Calculated properties

According to DFT (PBEsol), orthorhombic SnSi₂(100) surface in Imma (4.0 Å film, hydrogen-capped) has an E_vac − E_CBM of 3.5 eV.
According to PET-OMAD-S (machine-learned potential), hexagonal Hf₃CN₂(101̄0) surface in P6₃22 (14.2 Å film) has a γ_surf of 2.9 J/m2.